Task: estimate the DFT-PBEsol result for a neutral antimony vacancy (V_Sb) (site 7 of 7) in Zr4GeSb7 in Pm, no. 6 (24 atoms per supercell).
Answer: electronic density of states near the Fermi level (within about 0.4 eV) 0.391 states/eV per atom

Q: What does DFT-r2SCAN give for B2 TaMo?
A: The electronic density of states near the Fermi level (within about 0.4 eV) is 0.682 states/eV per atom, the GH is 74.70 GPa, the Hill Young's modulus EH is 203.1 GPa, the alloy formation energy referenced to the Im-3m phases of molybdenum and tantalum is -198.0 meV per atom, the Poisson's ratio (Voigt–Reuss–Hill average) is 0.360 and the longitudinal acoustic velocity (polycrystalline average) is 4.964 km s⁻¹.

Q: What does DFT-r2SCAN give for P substituting for S in a sheet of TaS2 (1 in 24) (remark: doubtful)?
A: The electronic density of states near the Fermi level (within about 0.4 eV) is 0.580 states/eV per atom.

Q: What does rev-vdW-DF2 give for PbSnSSe in P3m1, no. 156 (remark: doubtful: the average over energy may be far from the value at the Fermi level itself, and can even change the other way)?
A: The electronic density of states near the Fermi level (within about 0.4 eV) is 0.071 states/eV per atom.